{"formula": "V_O–2F complex near the a-Al2O3/β-Ga2O3(-201) interface", "case": "distance from interface 2 into the amorphous Al2O3: 0.7 Å", "xc": "HSE06 hybrid DFT", "remark": "one site in one model; shallow levels aren't counted; includes a wider rearrangement of the stack", "stable charge state q for EF at valence-band maximum of β-Ga2O3 [e]": 1, "preferred charge state for Fermi level at CBM (β-Ga2O3) [e]": 0.00}